Calculations on rhombohedral Cs3Ce3PuSe8 [R-3m] with r2SCAN+rVV10 yield a magnetisation of 0.15 T and a spin polarisation at Fermi level of 100 %. With r2SCAN, we obtain for Fe4Pd5Pt4 [I4/m] a magnetisation of 1.04 T and a spin polarisation at Fermi level of -61 %. Calculations on In2(O2)F6 [Fmmm] with r2SCAN+rVV10 yield a magnetisation of 0.14 T. Calculations on Ac3I2O10 [I4/mmm] with r2SCAN yield a magnetisation of 0.042 T and a spin polarisation at Fermi level of 18 %. With r2SCAN+U, we obtain for Zn2NiTa2O8 [C2/c] a magnetisation of 0.16 T. With r2SCAN+U, we obtain for Co3PaO6 [P-1] a magnetisation of 0.30 T. Calculations on tetragonal CrRh9Pt2 [P4/mmm] with r2SCAN yield a magnetisation of 0.045 T and a spin polarisation at Fermi level of 5 %. With r2SCAN, we obtain for cubic MnNiRuGa [F-43m] a magnetisation of 0.94 T and a spin polarisation at Fermi level of 63 %. With r2SCAN, we obtain for rhombohedral Y3VCo8 [R3m] a magnetisation of 0.58 T and a spin polarisation at Fermi level of -27 %. Calculations on tetragonal Fr3WF7 [P4/mbm] with r2SCAN+U yield a magnetisation of 0.095 T. With r2SCAN, we obtain for hexagonal CeCuCd [P-62m] a magnetisation of 0.22 T and a spin polarisation at Fermi level of 24 %. With r2SCAN+U, we obtain for rhombohedral NaTl2V3F12 [R-3m] a magnetisation of 0.25 T. Calculations on MnFe6Ga [P-6m2] with r2SCAN yield a magnetisation of 1.22 T and a spin polarisation at Fermi level of -50 %. With r2SCAN, we obtain for trigonal TiTaFe4 [P-3m1] a magnetisation of 1.12 T and a spin polarisation at Fermi level of 32 %. Calculations on RbTlPuCl6 [Cc] with r2SCAN+U yield a magnetisation of 0.17 T. With r2SCAN+rVV10, we obtain for rhombohedral Na4Ac3PuS8 [R-3m] a magnetisation of 0.14 T. With r2SCAN, we obtain for cubic Ti3InO [Pm-3m] a magnetisation of 0.49 T and a spin polarisation at Fermi level of 15 %. Calculations on tetragonal VPdPt14 [P4/mmm] with r2SCAN yield a magnetisation of 0.010 T and a spin polarisation at Fermi level of 15 %. Calculations on trigonal LiTi3Se6 [P-3m1] with r2SCAN+rVV10 yield a magnetisation of 0.050 T and a spin polarisation at Fermi level of 61 %. Calculations on tetragonal CoRh5Al4 [P4/mmm] with r2SCAN yield a magnetisation of 0.27 T and a spin polarisation at Fermi level of -60 %. With r2SCAN, we obtain for orthorhombic ScTiCo2Sb2 [Pmn21] a magnetisation of 0.051 T and a spin polarisation at Fermi level of -37 %. With r2SCAN, we obtain for tetragonal FeCo2Ir [P4/mmm] a magnetisation of 1.87 T and a spin polarisation at Fermi level of -64 %. With r2SCAN+rVV10, we obtain for monoclinic C10H14CrN2NaO8 [C2/c] a magnetisation of 0.11 T. With r2SCAN, we obtain for Ti3MnAl2 [Cmmm] a magnetisation of 0.13 T and a spin polarisation at Fermi level of 47 %.